Calculated properties

HSE06 predicts that substitutional Au in diamond-cubic Ge (at the measured lattice, charge -2, spin 1/2, about Cs symmetry, nucleus: Ge with 4 Ge at 2.45 to 2.46 Å, 2.45 Å from the atom with the most spin, mean of 2 alike) (remark: sensitive to the k-mesh; the isotropic part lacks core polarization) has an isotropic hyperfine coupling A_iso of the ⁷³Ge nucleus of -8.87 MHz and a ⁷³Ge dipolar hyperfine constant T (A∥ = a_iso + 2T) of -1.42 MHz.